## CdZn4S4Se in I-4m2, (100) surface, 3.9 Å film
HISS results
CBM depth below vacuum: 3.0 eV

## SrNbNO2 in I4cm, (100) surface, 8.3 Å film
vdW-DF2 results
CBM depth below vacuum: 3.0 eV

## Pd$_{3}$Tl$_{2}$Se$_{4}$ in Fmmm, no. 69, (001) facet, 12.0 Å film
r²SCAN results
CBM depth below vacuum: 4.0 eV

## InAs in P42/mnm, (001) surface, 8.6 Å film
WC results
CBM depth below vacuum: 4.4 eV
experimental value: InAs (zincblende, F-43m): electron affinity = 4.9 eV (298 K)

## WSeTe in Pmmn, no. 59, 2D sheet, 2 layers
r2SCAN+rVV10 results
CBM depth below vacuum: 3.8 eV

## KVCl6 in F-43m, (110) surface, 10.2 Å film
GGA-PBEsol results
CBM depth below vacuum: 6.3 eV

## ordered PbSe$_{0.5}$Te$_{0.5}$ in I4$_{1}$/amd, no. 141, (100) facet, 12.6 Å film
HISS+SOC results
CBM depth below vacuum: 3.8 eV

## AlN in P42/mnm, (110) surface, 13.1 Å film
HSE12s results
CBM depth below vacuum: 2.9 eV
experimental value: AlN (wurtzite, P63mc): electron affinity = 1.9 eV (298 K)

## AlSr$_{2}$GeP in P2$_{1}$/m, no. 11, (010) facet, 8.5 Å film
GGA-PBEsol results
CBM depth below vacuum: 2.6 eV

## AuNaSe$_{2}$ in P2$_{1}$/c, no. 14, (010) facet, 8.4 Å film
r²SCAN results
CBM depth below vacuum: 4.5 eV

## LaOH in R-3m, (11-20) surface, 4.0 Å film
r2SCAN+D4+SOC results
CBM depth below vacuum: 1.0 eV

## ReSeTe in P$\bar{1}$, no. 2, 2D sheet, 2 layers
MS-B86bl results
CBM depth below vacuum: 3.7 eV